Calculated properties

* non-crystalline Si$_{3}$N$_{4}$ with 4.3 surface NH$_{2}$ and 4.3 surface NH per square nanometer, bis(cyclopentadienyl)ruthenium adsorbed on a full inhibitor layer of acetic acid (bound by AcOH + NH2* → C2H3O2* + NH3; 4.3 per nm²), lateral cell area: 1.16 nm²: r²SCAN+rVV10 (remark: one patch of a glass that a learned potential made; the slab has a lower form) shortest hydrogen–oxygen distance, from the molecule to an inhibitor 2.40 Å, elevation of the precursor's Ru above the highest non-hydrogen atom of the undisturbed layer 1.4 Å, sum of the Bader net atomic charges over the adsorbed molecule 0.01 e